Calculated properties

Formula, System, Functional, Remark, ΔE_r (each adsorbed species calculated separately) [eV]
reaction Rh(hfac)(CO)2* → Rh(CF3C(O)CC(CF3)O)(CO)2* + H* on Rh(100), hfac: hexafluoroacetylacetonate, RPBE//rev-vdW-DF2, this method puts whole depositions too far uphill, 0.28
Ir(100) surface reaction IrO(hfac)* → Ir(hfac)* + O*, hfac: hexafluoroacetylacetonate, optB88-vdW//rev-vdW-DF2, this method puts whole depositions too far uphill, -0.05